{"formula": "hydroxylated (001) surface of monoclinic HfO2, bearing 7.6 bridging OH groups per square nanometre", "case": "reaction O-Hf(NMe2)3* + H2O → O-Hf(NMe2)2(OH)* + HNMe2 (co-reactant's ligand exchange; following O-H* + Hf(NMe2)4 → O-Hf(NMe2)3* + HNMe2; the grafted Hf is bonded to two O and one OH of the surface), in-plane supercell area 1.06 nm²", "xc": "r2SCAN+rVV10", "remark": "this method missed its lab check on barriers; the path ends above the lowest product, and the step's own rise may be far lower", "overall barrier (largest rise from any state to a later one, desorption included) [eV]": 1.04}
{"formula": "OH-terminated amorphous InGaZnO4 (6.9 OH/nm²)", "case": "reaction O-H* + O-Mg(C5H5)* → (O)2Mg* + CpH (later ligand exchange; following O-H* + MgCp2 → O-Mg(C5H5)* + CpH; the grafted Mg is bonded to one O and one OH of the surface), in-plane supercell area 1.16 nm²", "xc": "r2SCAN+rVV10", "remark": "this method missed its lab check on barriers; may be largely strain; one patch of a glass that a learned potential made; the path ends above the lowest product, and the step's own rise may be far lower", "overall barrier (largest rise from any state to a later one, desorption included) [eV]": 1.19}